First-principles data

Compound	Space group	System	Functional	Result
Sb2S2Te	No. 12	-	r2SCAN+rVV10	ω_max(Γ) of the simulation cell 261.0 cm⁻¹
AlGa3O6	R3	-	MACE-MPA-0 (machine-learned potential)	ω_max(Γ) of the simulation cell 661.5 cm⁻¹; alloy formation enthalpy from the R-3 parent compounds Al2O3 and Ga2O3 7.968 meV/atom
SrPbZrTiO6	No. 82	-	DFT-r2SCAN	ω_max(Γ) of the simulation cell 807.9 cm⁻¹
RbKAl2F8	No. 65	-	DFT-PBEsol	ω_max(Γ) of the simulation cell 658.4 cm⁻¹
ScAl2InN4	Cmmm	-	SevenNet-l3i5 (machine-learned potential)	ω_max(Γ) of the simulation cell 702.0 cm⁻¹
GeTiO3	R-3	-	DFT-PBEsol	ω_max(Γ) of the simulation cell 675.6 cm⁻¹
InGaAsP	I212121	-	DFT-PBEsol	ω_max(Γ) of the simulation cell 335.2 cm⁻¹; alloy formation enthalpy from the P-4m2 parent compounds InGaAs2 and InGaP2 3.294 meV/atom
CdHg3I5Br3	No. 25	-	MACE-MPA-0+D3(BJ) (machine-learned potential)	ω_max(Γ) of the simulation cell 162.6 cm⁻¹; alloy formation enthalpy from the Pmm2 parent compounds CdHg3I8 and CdHg3Br8 0.014 meV/atom
ordered CdTe0.75Se0.25	No. 215	-	PBE+D3(BJ)	ω_max(Γ) of the simulation cell 168.0 cm⁻¹; alloy formation enthalpy from the F-43m parent compounds CdTe and CdSe 9.379 meV/atom
Al2InGaP3As	No. 8	-	GFN1-xTB (tight binding)	ω_max(Γ) of the simulation cell 422.2 cm⁻¹
Si3Ge3N8	Pm	-	DFT-r2SCAN	ω_max(Γ) of the simulation cell 1020 cm⁻¹
SrH2	Fm-3m	-	DFT-r2SCAN	ω_max(Γ) of the simulation cell 1037 cm⁻¹
LaLuB12	No. 225	-	PET-OMAD-S (machine-learned potential)	ω_max(Γ) of the simulation cell 1291 cm⁻¹
AlGa3P4	P-43m	-	PBEsol+D3	ω_max(Γ) of the simulation cell 436.7 cm⁻¹; alloy formation enthalpy from the F-43m parent compounds GaP and AlP 2.154 meV/atom
CsRbRe2N4F4	No. 5	-	DFT-PBEsol	ω_max(Γ) of the simulation cell 1006 cm⁻¹
ordered GaTe0.5S0.5	-	2D sheet	DFT-r2SCAN	ω_max(Γ) of the simulation cell 311.1 cm⁻¹